Q: What does r2SCAN+D3(BJ) give for the point defect $\mathrm{I_{Te}}$ (site 1 of 5) in trigonal ordered Hf$_{0.75}$Zr$_{0.25}$Se$_{0.75}$Te$_{1.25}$ (P3m1) (1/20 substitution)?
A: The mean density of states in a window of roughly ±0.4 eV centred on E$_F$ is 0.242 states/eV per atom.

Task: estimate the DFT-r2SCAN result for the (001) facet of tetragonal Ta$_4$Mo intermetallic (I4/mmm) (8.2 Å thick layer).
Answer: mean density of states in a window of roughly ±0.2 eV centred on E$_F$ 0.841 states/eV per atom

Q: What does r2SCAN+SOC give for rhombohedral Pt$_3$Cu$_5$ intermetallic (R$\bar{3}$m)?
A: The mean density of states in a window of roughly ±0.4 eV centred on E$_F$ is 0.496 states/eV per atom.

Task: estimate the DFT-r2SCAN result for the point defect $\mathrm{Va_{Al}}$ (q = 0) (next to 2 As and 2 Sb) in orthorhombic ordered Ga$_{0.6}$Al$_{0.4}$As$_{0.6}$Sb$_{0.4}$ (Imm2) (30-site supercell).
Answer: mean radial shift ⟨Δr⟩ of the defect's first neighbours (negative if inward) -0.260 Å and maximum host-atom displacement Δr$_{max}$ 0.462 Å